DFT results

r²SCAN+rVV10, Reuss's bound at 300 K run on tetragonal Ca4LaTe5 (No. 139) finished: r2SCAN Reuss-averaged bulk modulus at 300 K = 43.1 GPa
r²SCAN+rVV10 run on HgZn3Se4 (P-43m) finished: ρ = 6.17 g/cm3, decomposition energy ΔE_d (compound minus competing phases) = 20 meV per atom, E_coh per atom = 2.72 eV/atom
r²SCAN, against HSE06's band edges run on zinc-blende indium monophosphide (No. 216), manganese on the indium site finished: acceptor ionization energy = 0.25 eV, trap depth of the deepest defect level, relative to the nearest band edge = 0.25 eV
DFT (r2SCAN) run on ZrPd2 (I4/mmm) finished: bulk modulus = 161 GPa
r²SCAN+U run on orthorhombic potassium tetrafluoroferrate(III) (KFeF4) (No. 63), (130) facet finished: specific surface energy = 0.55 J m⁻²
DFT (r2SCAN) run on orthorhombic PrPd2Cu3 (No. 44) finished: bulk modulus = 112 GPa
DFT (r2SCAN) run on tetragonal Y2MgGe2 (No. 127) finished: average surface energy of the equilibrium crystal shape = 1.27 J m⁻², fraction of the Wulff shape covered by the predominant {hkl} family = 42 %, flatness of the equilibrium crystal shape = 1, elongation of the Wulff shape = 1.16, degree of sphericity of the equilibrium crystal habit = 0.95, ΔE_f (5 nm particle) = -0.656 eV/atom
DFT (r2SCAN) run on 6H-Ba4Ta2O9 (No. 176) finished: bulk modulus = 83 GPa
hybrid DFT (HSE06) run on triclinic PtZr7O16 (No. 1) finished: calculated energy band gap = 3.86 eV
DFT (r2SCAN) run on triclinic Sr8RhZr7O24(001) surface (No. 2) finished: specific surface energy = 1.23 J m⁻²
HSE06 with spin-orbit coupling run on rhombohedral ZnAlSbTe (No. 160) finished: ΔE_g (smallest vertical gap minus band gap, HSE06 with SOC) = 0.00 eV, E_g(HSE06) − E_g(HSE06+SOC) = 0.24 eV
r²SCAN+rVV10 run on Zr2Nb2Pt (I4/mmm), (105) surface finished: specific surface energy = 2.20 J m⁻²
DFT (r2SCAN) run on orthorhombic BaPd4B (No. 62) finished: magnetic moment = 0.00 μB per atom
DFT (r2SCAN) run on hexagonal TlMo3Se3 (No. 176) finished: V/N = 23.2 A^3/atom
DFT (r2SCAN) run on rhombohedral LiNb4S8 (No. 160) finished: elongation of the Wulff shape = 1, fraction of the Wulff shape covered by the predominant {hkl} family = 89 %
hybrid DFT (HSE06) run on MnZrO3 (R-3) finished: calculated smallest valence-to-conduction band separation at the same k-point = 4.76 eV, ρ = 5.26 g/cm3, decomposition energy ΔE_d (compound minus competing phases) = 45 meV per atom